LDA predicts that CsO (Immm) has a lowest zone-center optical phonon frequency (negative if imaginary) of 77.48 cm-1.
r²SCAN gives a sheet of BSb (biaxially strained in plane by +2%) a VBM depth below vacuum of 4.8 eV.
TPSS predicts that PdNiSi2 (Pmm2) has a N(E) within ~0.4 eV of EF of 0.286 states/eV per atom.
PBEsol gives ordered InP0.5As0.5 (R3m) ((0001) biaxial strain, ε = -3%) a (0001) out-of-plane strain of 1.920 %.